Computed values

With DFT (r2SCAN), we obtain for HfO2 (P21/c) (baddeleyite structure, axes a < b < c, β = 100°, in tension along [10-1], other stresses relaxed) an energy relative to the unstrained structure at 1% tensile strain of 0.6 meV atom⁻¹, an energy relative to the unstrained structure at 2.5% tensile strain of 3.7 meV atom⁻¹, an energy relative to the unstrained structure at 5% tensile strain of 15.4 meV atom⁻¹, an energy relative to the unstrained structure at 7.5% tensile strain of 35.2 meV atom⁻¹, an energy relative to the unstrained structure at 8.8% tensile strain of 47.9 meV atom⁻¹ and an energy relative to the unstrained structure at 10% tensile strain of 62.0 meV atom⁻¹.